{"formula": "Si(OSiH₃)F₂-OSiH₃ (SiO₂ cluster model) + H2O at TS1 of aqueous Si-O bond cleavage", "case": "4 further explicit waters, in pure water, associative path; at this point: Si-O forms", "xc": "ωB97M-V/SMD//B3LYP-D4", "Wiberg index of the scissile Si–O bond to the leaving group": 0.76, "IAO atomic charge at the Si centre [e]": 2.01, "leaving O atom charge (IAO) [e]": -1.01, "Si-O Wiberg bond order (forming bond)": 0.20}
{"formula": "amorphous In-Ga-Zn-O (In:Ga:Zn = 1:4:1)", "case": "O atom (neighbours Ga at 1.93 Å (which has 4 O), Zn at 1.97 Å (4 O), In at 2.24 Å (5 O), In at 2.25 Å (4 O); 2.79 Å from the defect) at an O vacancy (charge 0; the missing O was bonded to 1 In and 2 Ga; nearest metals In at 1.1 Å, Ga at 1.5 Å, Ga at 3.2 Å, Ga at 3.3 Å and Ga at 3.4 Å), broadening of 1 eV, energy axis shifted so the ZnO peak matches experiment", "xc": "r2SCAN with a full core hole", "remark": "not checked against measurements; a learned potential made the glass; includes a lasting rearrangement of the glass", "maximum cross-section σ_max of the 1st of 4 O K-edge absorption peaks [Mb]": 0.95, "σ_abs at O K-edge peak 2 of 4 [Mb]": 0.79, "O K-edge XANES intensity at the top of peak 3 of 4 (as a cross section) [Mb]": 1.04, "O K-edge absorption cross section at the 4th of 4 peaks [Mb]": 0.52}